Q: What does ωB97X-D3(BJ) give for the gas-phase silylation Ni(tmeda)Cl2 + SiH2Cl2 → Ni(SiHCl2)(tmeda)Cl + HCl (tmeda: tetramethylethylenediamine)?
A: The newly formed Ni–Si bond distance in product 1 is 2.20 Å, the MBO(Ni–Si) for the new bond in the first product is 0.94, the q_Ni (Hirshfeld, product 1) is -0.03 e, the distance between the newly bonded H and Cl atoms in the second product is 1.28 Å and the Mayer bond index for the H-Cl bond formed in the second product is 0.99.